formula; space group; functional; result
V6W3Ru; P21/m; r²SCAN; enthalpy of formation -0.2 eV per atom
trigonal CsPbInBr6; P312; r2SCAN + spin-orbit coupling; "VB spin splitting 90 meV; conduction-band spin splitting 0.00 meV"
tetragonal Ta5Rh4Ir; P4/mmm; r²SCAN; "400–700 nm absorption cross section per volume of a sphere in water in the small-particle limit 10 μm²/μm³; 700–1350 nm absorption cross section per volume of a sphere in water in the small-particle limit 6.7 μm²/μm³"
tetragonal SrMgTiPt2; I-4m2; r²SCAN; "Sr 4d partial density of states at the Fermi level per eV per Sr atom 0.48; Ti 3d partial density of states at the Fermi level per eV per Ti atom 1.85; Pt 5d partial density of states at the Fermi level per eV per Pt atom 0.18"
orthorhombic CaIrSi2; Cmcm; r²SCAN; "real part of the dielectric function at 633 nm 0.60; imaginary part of the dielectric function at 633 nm 13"
orthorhombic Y6AgAl2; Immm; r²SCAN; "Y 4d partial density of states at the Fermi level per eV per Y atom 0.64; Ag 4d partial density of states at the Fermi level per eV per Ag atom 0.067; Al 3p partial density of states at the Fermi level per eV per Al atom 0.39"
orthorhombic Zr8Co3Zn; C222; r²SCAN; "volume magnetization μ_0M 0.033 T; degree of spin polarisation at the Fermi energy -10 %"
Na8P8O24·6H2O; P-1; HSE06; computed energy band gap 6.8 eV
orthorhombic CsCuPuS3; Cmcm; r2SCAN+rVV10; computed energy band gap 0.3 eV
orthorhombic MnIr3; Pmm2; r²SCAN; net magnetization 0.0 μB per atom
rhombohedral Ca2IrCu3; R-3m; r²SCAN; DOS at E_F 0.33 per eV per atom
rhombohedral AgV4Te8; R-3m; r2SCAN+rVV10; "V–Te nearest-neighbor distance 2.71 Å; Ag–Te nearest-neighbor distance 2.91 Å"
Mg14MnCrO16; Pmmm; r2SCAN+U; "elastic constant C11 287 GPa; elastic constant C12 105 GPa; elastic constant C13 117 GPa; elastic constant C22 316 GPa; elastic constant C23 91.0 GPa; elastic constant C33 265 GPa"
Cs2Ce2PaS6; C2/m; r2SCAN+rVV10 shifted to the HSE06 gap; "RI (λ = 589 nm, ⊥ ab plane) 2.07; a-axis refractive index at 589 nm 2.23; real part of the refractive index for E ∥ b at 589 nm 2.29"
BaPd8O16; Pc; r²SCAN; "average QTAIM atomic volume of Ba 25.4 Å3; average QTAIM atomic volume of Pd 11.3 Å3; average QTAIM atomic volume of O 11.8 Å3"
monoclinic Ba4Pd2Al3; C2/m; r²SCAN; "ħω_p 2.46 eV; RMS Fermi velocity 3.44 ×10⁵ m/s; bulk resistivity × electron mean free path 32.3 ×10⁻¹⁶ Ω m²; min. plasma freq. 1.37 eV; maximum plasma energy ħω_p 3.71 eV; figure of merit ρλ along the optimal transport axis 16.2 ×10⁻¹⁶ Ω m²"